r2SCAN gives Fe5Al2B (space group I4/mcm) a ratio of the second-greatest to the greatest of the three principal plasma energies of 0.56, a share of sunlight that a flat surface absorbs of 40 %, a transmittance of daylight through a film 10 nm thick of 22 %, a plasmonic quality −ε1/ε2 at 633 nm of 0.15, a reflectance at 633 nm of 59 % and a contrast of the reflectance between polarisations at 633 nm of 0 points.

r2SCAN gives Ta5W3 (space group P4/mmm) a ratio of the second-greatest to the greatest of the three principal plasma energies of 1, a share of sunlight that a flat surface absorbs of 37 %, a transmittance of daylight through a film 10 nm thick of 22 %, a plasmonic quality −ε1/ε2 at 633 nm of 0.00, a reflectance at 633 nm of 52 % and a contrast of the reflectance between polarisations at 633 nm of 2 points.

r2SCAN predicts that Ca8Mn3N8 (space group C2/m) (remark: only rough, in a semimetal) has a ratio of the second-greatest to the greatest of the three principal plasma energies of 0.20.

r2SCAN predicts that V6Fe7 (space group R-3m) has a ratio of the second-greatest to the greatest of the three principal plasma energies of 1, a share of sunlight that a flat surface absorbs of 36 %, a transmittance of daylight through a film 10 nm thick of 13.9 %, a plasmonic quality −ε1/ε2 at 555 nm of 0.11, a reflectance at 555 nm of 61 % and a contrast of the reflectance between polarisations at 555 nm of 1 points.